Computed values

## gaseous Si(OH)2, name: dihydroxosilicon
G0W0@ωB97X-D3(BJ)//ωB97X-D3(BJ) results
negative of the energy of occupied level 7 relative to vacuum, counted from the highest, degenerate levels grouped: 19.2 eV

## zinc-blende GaAs [F-43m], interstitial Fe, net spin 4 μB at charge +2 and 3 μB at charge +1, in a metastable form at charge +2
r²SCAN results
remark: one charge would lose its carrier to a band; such values missed their lab check
effective vibrational energy ħΩ of the charge +2 state along the +2/+1 configuration coordinate: 10 meV
lattice relaxation energy in charge state +1, starting from the relaxed structure of charge state +2: 0.13 eV
electron–phonon coupling strength (Huang–Rhys factor) in charge state +1, from the geometry of charge state +2: 11
effective vibrational energy ħΩ of the charge +1 state along the +2/+1 configuration coordinate: 11 meV

## CHCHO(ads) → C₂H₂(ads) + O(ads) on the Rh(100) surface
harmonic transition-state theory on rev-vdW-DF2 results
remark: this method missed its lab check on barriers
log10 k_fwd (s⁻¹) at 200 °C: 1.7
log10 k_fwd (s⁻¹) at 300 °C: 3.6
log10 k_fwd (s⁻¹) at 400 °C: 5.0
log10 of the reverse reaction rate per site in s⁻¹ at unit coverages and 300 °C: -0.6

## 4H-carborundum, nearest-neighbor Mg_Si–B_Si pair, 4H polytype, charge 0, C1 symmetry, local vibrational mode: the 3rd highest of 3, mostly of atoms other than the defect's B, in a phonon gap
r²SCAN results
remark: its lab check passed, but had no case like this; the ground state's spin is unsure
¹¹B→¹⁰B isotope shift of the harmonic frequency for the defect's B atom: 2.5 cm⁻¹
Δν_harm (¹²C→¹³C, one C at 1.67 Å from defect B): -9.1 cm⁻¹

## the aqueous cleavage of the Ge-O bond of Ge(OH)F2-OSiH3 (a cluster model of SiGe's oxide) by water, 3 further explicit waters, in pure water, associative path
r²SCAN-D4/SMD//B3LYP-D4 results
remark: this method missed its lab check; no saddle was found, so a constrained structure stands in for it; in ωB97M-V/SMD it lies below a neighboring minimum, so is no barrier from that side
Gibbs free energy of the first transition state (Ge-O bond formation) relative to the separated reactants at 25 °C: 11.6 kJ mol⁻¹

## α-quartz SiO2 [P3221], Hf on Si's site next to Hf on Si's site, charge +1, spin 1/2, about C1 symmetry, nucleus: Si with 4 O at 1.59 to 1.63 Å, 3.53 Å from the atom with the most spin
PBEsol on HSE06 geometries results
Voronoi spin population of the atom: 0.000 electrons

## HCOOH* → HCO* + OH* elementary step on ruthenium (101̄5) with 1.2 1,3-cyclohexadiene molecules per square nanometre, 1.69 nm² cell, chd: 1,3-cyclohexadiene
RPBE//rev-vdW-DF2 results
remark: any barrier to entering the layer is left out
transition-state energy relative to the gas-phase reactant: 0.08 eV

## rhombohedral LaAlO3 [R-3c], N on O's site next to N on O's site, charge +1, C1 symmetry
RPBE at r²SCAN's lattice results
nitrogen–nitrogen bond distance in the defect centre: 1.420 Å

## decomposition of SiH₂Cl₂* to SiHCl₂* + H* over silicon-terminated Mo₃Si(110) with preadsorbed iodine (5.9 atoms/nm²), A = 1.35 nm²
rev-vdW-DF2 results
remark: this method missed its lab check on clean surfaces' barriers; any barrier to entering the layer is left out
transition-state energy relative to the gas-phase reactant: 0.77 eV

## a-InGaZnO (In:Ga:Zn = 2:3:1), In atom (with a share of the trapped electrons; neighbours O at 2.10, 2.12 and 2.15 Å; nearest metal In at 2.72 Å; 2.02 Å from the defect) at an O vacancy (charge 0; the missing O was bonded to 3 In; nearest metals In at 1.8 Å, In at 2.0 Å, In at 2.5 Å, Zn at 3.4 Å and Ga at 3.5 Å)
r²SCAN results
remark: not checked against measurements; a learned potential made the glass; with the core hole its sign may differ
In 1s BE shift (initial state only) vs. mean In BE of the defect-free film: 0.28 eV
defect-induced initial-state shift in the In 1s binding energy of the same atom: 0.46 eV

## Na-B co-doped wurtzite ZnO with 25% Na and 25% B on the cation sites, stress-free, Zn₂₄Na₁₂B₁₂O₄₈ SQS supercell, one configuration
DFT-LDA results
remark: not checked against measurements
static relative permittivity εr normal to c at constant strain: 9.19
static dielectric tensor component ε33 at fixed strain: 8.25

## clean Si₀.₅Ge₀.₅(100) p(2x2) slab with tilted dimers, one impact of a neutral 50 eV Ar atom, incident at 55° from the normal, on a line that passes 0.66 Å from Si 3.0 Å below the top and 1.91 Å from Si 1.8 Å below the top, slab at 0 K
RPBE on r²SCAN geometries results
remark: not checked against measurements; not converged with the k-mesh; one trajectory, not a mean
reaction energy for initial slab + free projectile → relaxed slab + outgoing species at rest: 7.02 eV